Simulation summary

Lu4Zr3O12 in P-1 by hybrid DFT (HSE06) → calculated bandgap energy 5.84 eV
tetragonal Fe-Co-Pd-Sn compound Fe$_2$Co$_3$Pd$_6$Sn in P4/mmm by DFT (r2SCAN) → calculated bandgap energy 0.00 eV
tetragonal ordered AgSe$_{0.5}$S$_{0.5}$ (1 1 0) in I-42d by DFT (r2SCAN) → work function Φ 6.19 eV
monoclinic Cr1 O25 Si11 in C2 by hybrid DFT (HSE06) → calculated bandgap energy 4.25 eV
RbZr3CoP2S2 in R-3m by DFT (r2SCAN) → bulk elastic modulus 97 GPa
zeta-niobia (0 0 1) by r2SCAN+rVV10 → surface energy per unit area 1.08 J/m²
orthorhombic Li-Pt-Cu-Sn compound Li$_3$PtCu$_5$Sn$_3$ in Cmc2$_1$ by DFT (r2SCAN) → magnetic moment 0.00 μB/atom
triclinic Al1 Au1 B4 Cd4 F28 in P-1 by r2SCAN+rVV10 → density 4.60 g/cm³, E$_{hull}$ (compound itself excluded from the hull) 32 meV/atom, cohesion energy 4.28 eV per atom
hexagonal O9 Rh2 Te3 in P6$_3$/m by DFT (r2SCAN) → heat of formation -0.98 eV per atom
Ag2HfS3 in P31m by hybrid DFT (HSE06) → calculated minimum direct energy gap 2.26 eV, calculated band gap including spin-orbit coupling 1.92 eV
V2Ag2C in P-3m1 by DFT (r2SCAN) → heat of formation -0.21 eV per atom
rhombohedral O12 Sb2 Sr7 in R32 by DFT (r2SCAN) → density 5.31 g/cm³, E$_{hull}$ (compound itself excluded from the hull) 2 meV/atom, cohesion energy 5.15 eV per atom
cubic lutetium pyrosilicate (Lu$_2$Si$_2$O$_7$) in Fd-3m, (1 1 0)-oriented surface, against: GaAs by HSE06, as a correction to r2SCAN → ionisation potential at the HSE06 level 7.09 eV, electron affinity (EA) from the HSE06 hybrid functional 0.11 eV
monoclinic sodium nickel cobalt oxide (NaNi$_2$CoO$_6$) in C2/m by r2SCAN+U+rVV10 → bulk elastic modulus 84 GPa
hexagonal ordered Ta$_{0.5}$Nb$_{0.5}$N (20-23) in P-6m2 by DFT (r2SCAN) → surface energy per unit area 2.72 J/m²
rhombohedral As1 Pd1 Te2 Ti2 in R-3m by DFT (r2SCAN) → density 7.23 g/cm³, E$_{hull}$ (compound itself excluded from the hull) 114 meV/atom, cohesion energy 4.19 eV per atom, D(E$_F$) 0.72 per eV per atom